1. Tl$_2$LaSbS$_4$ (space group C2, #5), (20$\bar{1}$) slab: r2SCAN+rVV10 surface energy 0.37 J/m2
2. Ta$_2$MoC$_3$ (space group P6$_3$/mmc, #194), (20$\bar{2}$1) slab: r2SCAN meta-GGA surface energy 2.50 J/m2
3. NaSr2MgRe2O9 (space group P4/mmm), (101) surface: r2SCAN meta-GGA surface energy 1.04 J/m2
4. NbRuB$_2$ (space group Pmc2$_1$, #26), (112) slab: GGA-PBEsol surface energy 2.60 J/m2
5. AlGe3O8 (space group Cmmm), (100) surface: r2SCAN+rVV10 surface energy 1.17 J/m2
6. CaSnTe$_2$ (space group P4/nmm, #129), (112) slab: r2SCAN+rVV10 surface energy 0.43 J/m2
7. PtHfTiO$_6$ (space group P312, #149), (2$\bar{1}$$\bar{1}$2) slab: r2SCAN+U surface energy 1.59 J/m2
8. Cs$_6$CdTl$_6$Pb$_6$ (space group R$\bar{3}$, #148), (11$\bar{2}$0) slab: r2SCAN meta-GGA (remark: may be polar) surface energy 0.21 J/m2
9. Ge$_3$W$_4$Te$_8$I$_6$ (space group P312, #149), (10$\bar{1}$3) slab: r2SCAN+rVV10 (remark: perhaps lowered by a distortion) surface energy 0.40 J/m2
10. IrZn2 (space group I4/mmm), (001) surface: r2SCAN meta-GGA surface energy 0.94 J/m2
11. Cs$_2$BaPbV$_2$O$_8$ (space group P2$_1$, #4), (110) slab: r2SCAN meta-GGA surface energy 0.34 J/m2
12. Li$_2$MgGa (space group R$\bar{3}$m, #166), (01$\bar{1}$2) slab: r2SCAN meta-GGA surface energy 0.70 J/m2
13. Mn$_4$GeSi$_3$ (space group R3, #146), (11$\bar{2}$3) slab: r2SCAN meta-GGA surface energy 1.60 J/m2
14. Ca2OBr2 (space group P21/m), (100) surface: r2SCAN meta-GGA surface energy 0.22 J/m2
15. (C$_2$H$_6$)(CH$_4$)(HCl)$_2$(PBrF$_2$) (space group P1, #1), (21$\bar{1}$) slab: r2SCAN+rVV10 surface energy 0.07 J/m2
16. Cs$_6$AuCd (space group Amm2, #38), (012) slab: r2SCAN+rVV10 surface energy 0.13 J/m2
17. La$_2$Nb$_{12}$W$_3$O$_{37}$ (space group C2/m, #12), (20$\bar{1}$) slab: GGA-PBEsol surface energy 0.84 J/m2
18. Tb$_4$Ga$_2$O$_9$ (space group P2$_1$/c, #14), (20$\bar{1}$) slab: r2SCAN meta-GGA surface energy 1.29 J/m2
19. sodium hexafluorotitanate (Na$_2$TiF$_6$) (space group R3, #146), (2$\bar{1}$$\bar{1}$6) slab: r2SCAN meta-GGA (remark: perhaps lowered by a distortion) surface energy 0.33 J/m2
20. BaPd3Sb5 (space group P6/mmm), (0001) surface: r2SCAN meta-GGA (remark: perhaps lowered by a distortion) surface energy 0.27 J/m2
21. Sc$_5$SbTe$_5$ (space group C2/m, #12), (20$\bar{1}$) slab: r2SCAN+rVV10 surface energy 0.60 J/m2
22. Gd2YH3O3 (space group Imm2), (101) surface: r2SCAN meta-GGA (remark: may be polar) surface energy 1.13 J/m2
23. Ca$_2$Cu$_9$Au (space group P$\bar{6}$m2, #187), (0001) slab: r2SCAN meta-GGA surface energy 1.27 J/m2
24. Sc$_3$Al$_8$Ge (space group C2/m, #12), (100) slab: r2SCAN meta-GGA surface energy 1.24 J/m2
25. ScRh$_2$In (space group P6$_3$/mmc, #194), (10$\bar{1}$3) slab: r2SCAN meta-GGA surface energy 1.31 J/m2
26. PaFeSb (space group F$\bar{4}$3m, #216), (210) slab: r2SCAN meta-GGA surface energy 1.03 J/m2
27. YbNiC$_2$ (space group Amm2, #38), (211) slab: GGA-PBEsol surface energy 1.79 J/m2
28. neodymium oxychloride (NdOCl) (space group P4/nmm, #129), (001) slab: r2SCAN meta-GGA surface energy 0.26 J/m2
29. Zn$_{12}$GaAl$_3$Sb$_8$Te$_{10}$ (space group P1, #1), (100) slab: r2SCAN+rVV10 surface energy 0.76 J/m2
30. Lu2W3O12 (space group Pm), (10-1) surface: r2SCAN meta-GGA surface energy 0.36 J/m2
31. Pt$_2$Ag (space group P$\bar{3}$m1, #164), (01$\bar{1}$2) slab: r2SCAN+rVV10 surface energy 1.94 J/m2
32. Pb$_3$Cd$_2$O$_8$ (space group P4$_3$32, #212), (210) slab: r2SCAN meta-GGA surface energy 0.86 J/m2